[DFT-PBE] AgMnSi [No. 216]: lowest optical phonon frequency at Γ (imaginary shown as negative) = 182.5 1/cm
[DFT-PBEsol] CrTaO4 [Pmn21]: lowest optical phonon frequency at Γ (imaginary shown as negative) = 45.30 1/cm